DFT results

Formula, Space group, Method, Largest shear thickness coupling k2 [%], Largest clamped film e31f [C/m²], Largest harvesting figure [GPa]
huntite-type ErFe3B4O12, "R32, no. 155", r2SCAN+U and HSE06, 8.2, 1.34, 15.5
ordered Mg0.5Hg0.5Te, "R3m, no. 160", r2SCAN+rVV10 and r2SCAN, 1.1, 0.18, 0.3
NiKIO6, "P312, no. 149", r2SCAN, 1.3, 0.35, 1.4
As2O3, P21, r2SCAN+rVV10 and r2SCAN, 2.5, 0.20, 0.62
YInSe2, R3m, r2SCAN+rVV10 and r2SCAN, 2.6, 0.56, 0.74
GeO2, Ama2, r2SCAN, 6.3, 0.24, 1.3
HgAg2SiTe3Se, "Cm, no. 8", r2SCAN+rVV10 and r2SCAN, 18.7, 0.81, 4.9
RhCoAgF6, "P312, no. 149", r2SCAN+U and HSE06, 0.6, 0.12, 0.32
BiInNi2Hf2, "I-42d, no. 122", r2SCAN, 0.3, 0.25, 0.27
FeCaOS, "P63mc, no. 186", r2SCAN and HSE06, 10.7, 0.82, 6.6
NbMg2LaN4, "Pmn21, no. 31", r2SCAN, 10.1, 1.29, 11.5
KHC4O4Cl2, "P1, no. 1", r2SCAN, 2.3, 0.18, 0.58
Bi3Se5O14F, "P21, no. 4", r2SCAN, 0.6, 0.20, 0.29
HfLaO2N, "I212121, no. 24", r2SCAN, 0.9, 0.91, 2.3
Ga2MnTeS3, "P1, no. 1", r2SCAN and HSE06, 1.3, 0.24, 0.72
Al2Se3, "Cc, no. 9", r2SCAN+rVV10 and r2SCAN, 1.0, 0.16, 0.37